Calculated properties

Mg2Ir3Sn (R-3m) / r2SCAN meta-GGA / interband contribution to ε_2 at 0.5 eV: 90 / interband contribution to ε_2 at 0.75 eV: 63 / interband contribution to ε_2 at 1 eV: 45 / interband contribution to ε_2 at 1.25 eV: 40 / interband contribution to ε_2 at 1.5 eV: 28 / interband contribution to ε_2 at 2 eV: 25
Zr2As2TeSe (Imm2) / r2SCAN meta-GGA / interband contribution to ε_2 at 3 eV: 13 / interband contribution to ε_2 at 5 eV: 13